Calculated properties

1. Zr2BiSb (R3m), -2.25% uniaxial strain along [0001], other dimensions held: HISS DOS within ~0.2 eV of E_F 0.166 states/eV per atom, average band velocity magnitude at E_F 3.286 10⁵ m/s
2. 3R-niobium disulfide, applied [11-20]–[0001] shear of +4.5%: GFN1-xTB (tight binding) (remark: doubtful: it relaxed to a cell whose proportions differ from the given one's by over 8%) DOS within ~0.2 eV of E_F 1.408 states/eV per atom, average band velocity magnitude at E_F 1.203 10⁵ m/s, strain energy -1.529 meV atom⁻¹, shearing stress (τ) -0.548 GPa
3. MnGaGe (P4/nmm, #129), (100) biaxial strain, ε = -2.4%: MS-PBEl DOS within ~0.2 eV of E_F 0.427 states/eV per atom, spin polarisation of the electronic states near the Fermi level 32.30 %, largest atomic spin magnetic moment 2.369 Bohr magnetons; vs measured: unstrained MnGaGe (Cu2Sb type, P4/nmm): ordered moment = 1.66 μB (for Mn, M(I) site)
4. Y2IrNi3 (R-3m): rSCAN DOS within ~0.2 eV of E_F 0.889 states/eV per atom
5. CrNi2 (P63/mmc, #194), at the lattice parameters of CrRh2: PBEsol+SOC DOS within ~0.2 eV of E_F 1.683 states/eV per atom, largest atomic spin magnetic moment 0.310 Bohr magnetons, largest absolute orbital contribution to an atom's magnetic moment 0.020 Bohr magnetons
6. LaAuZn2Ga (I4mm, #107): HSE06 DOS within ~0.2 eV of E_F 0.394 states/eV per atom
7. YAg5As (P4/mmm, #123): HISS DOS within ~0.2 eV of E_F 0.321 states/eV per atom
8. W5Mo (P-3m1, #164), at the lattice parameters of Ta5Mo: HSEsol+SOC DOS within ~0.2 eV of E_F 0.299 states/eV per atom
9. Y3PdAg2 (P4/mmm, #123), P = 1 GPa: r²SCAN+SOC DOS within ~0.2 eV of E_F 0.668 states/eV per atom
10. Ti6HfAl (P-6m2, #187), (0001) biaxial strain, ε = +1%: mBEEF DOS within ~0.2 eV of E_F 0.830 states/eV per atom, strain energy 0.472 meV atom⁻¹, average in-plane normal stress (+ tensile, − compressive) 1.623 GPa
11. MnCo (Pmma, #51), (001) biaxial strain, ε = +0.5%: PBEsol DOS within ~0.2 eV of E_F 1.002 states/eV per atom, average band velocity magnitude at E_F 2.752 10⁵ m/s, strain energy 1.094 meV atom⁻¹, average in-plane normal stress (+ tensile, − compressive) 3.235 GPa
12. SrMgAg2 (R-3m, #166): HSE06 DOS within ~0.2 eV of E_F 0.421 states/eV per atom, average band velocity magnitude at E_F 8.556 10⁵ m/s, Hill-averaged shear modulus G_H 16.80 GPa, isotropic Young's modulus in the Voigt–Reuss–Hill (VRH) scheme 43.06 GPa, elastic stiffness constant C11 70.18 GPa, elastic stiffness constant C12 30.80 GPa
13. Ca2Au (Cmce, #64), uniaxially strained by -0.5% along [100]: PBEsol DOS within ~0.2 eV of E_F 0.786 states/eV per atom, strain energy 0.111 meV atom⁻¹, uniaxial stress σ (positive in tension) -0.074 GPa
14. Zr2CuAs4 (P-4m2, #115), (001) biaxial strain, ε = -1.5%: OFR2 DOS within ~0.2 eV of E_F 0.226 states/eV per atom
15. Y2CoPdC (P4/mmm, #123): PBEsol DOS within ~0.2 eV of E_F 0.476 states/eV per atom, Hill-averaged shear modulus G_H 58.95 GPa, isotropic Young's modulus in the Voigt–Reuss–Hill (VRH) scheme 153.1 GPa, elastic stiffness constant C11 232.0 GPa, elastic stiffness constant C12 58.96 GPa, elastic stiffness constant C13 51.26 GPa
16. VW (Fd-3m, #227), (111) biaxial strain, ε = +1.5%: HSE06 DOS within ~0.2 eV of E_F 0.690 states/eV per atom, average band velocity magnitude at E_F 6.392 10⁵ m/s, strain energy -0.520 meV atom⁻¹, average in-plane normal stress (+ tensile, − compressive) 1.998 GPa